DFT results

formula  symmetry  theory  remark  result
Y3PN5  I4/mcm  r2SCAN  has imaginary modes  most imaginary phonon frequency -111 cm-1; highest phonon frequency 981 cm-1
BaSn2IF5  Pmma  r²SCAN+rVV10  has imaginary modes  most imaginary phonon frequency -36 cm-1; highest phonon frequency 488 cm-1; highest longitudinal phonon frequency at gamma 488 cm-1
Sr3FeSn2O9  P-3m1  r²SCAN+U  has imaginary modes  most imaginary phonon frequency -137 cm-1
InCl  Cmcm  r²SCAN+rVV10  has imaginary modes  most imaginary phonon frequency -32 cm-1; highest phonon frequency 205 cm-1; highest longitudinal phonon frequency at gamma 205 cm-1
trigonal strontium metaniobate  #162  r2SCAN  has imaginary modes  most imaginary phonon frequency -104 cm-1; highest phonon frequency 749 cm-1
monoclinic molybdic oxide  #7  r²SCAN+rVV10  has imaginary modes  most imaginary phonon frequency -20 cm-1; highest phonon frequency 1023 cm-1
monoclinic Bi2F8Fe  #12  r²SCAN+U  has imaginary modes  most imaginary phonon frequency -40 cm-1; highest phonon frequency 576 cm-1; highest longitudinal phonon frequency at gamma 576 cm-1
Ta2NbO7F  Cmmm  r2SCAN  has imaginary modes  most imaginary phonon frequency -193 cm-1; highest phonon frequency 985 cm-1; highest longitudinal phonon frequency at gamma 962 cm-1
BaInCr2O8  P-3  r²SCAN+U  has imaginary modes  most imaginary phonon frequency -91 cm-1